Task: estimate the r2SCAN+rVV10 result for the band of the O-H stretch of hydrogen-bonded OH bonded to Si (the lower in wavenumber of 2 such; one mode per cell) at the reacting site before the step Ta-O-H* + HfCl4 → Ta-O-HfCl3* + HCl (earlier: TaCl5 binds at O-H and loses Cl as HCl, then H2O replaces the grafted group's Cl with OH, releasing HCl (four times)) on hydroxylated α-cristobalite SiO2(101) (single silanols, 4.9 OH/nm²) (1.6 nm² surface cell) (remark: such values missed their lab check in r2SCAN+rVV10).
Answer: harmonic wavenumber 3094 cm-1 and harmonic wavenumber with D in place of H 2263 cm-1

Task: estimate the PBEsol result for the band of the C-C stretch of CH3 bonded to C (mixed with the wag of CH2 bonded to C and Si; one mode per cell) at the reacting site after the step N-H* + Si(nPr)(OMe)3 → N-Si(nPr)(OMe)2* + MeOH on β-Si3N4(0001) with NH2 and NH coverages of 6.0 and 6.0 nm⁻² (1.5 nm² surface cell) (remark: such values missed their lab check in r2SCAN+rVV10; the product may have lower forms).
Answer: harmonic wavenumber 1029 cm-1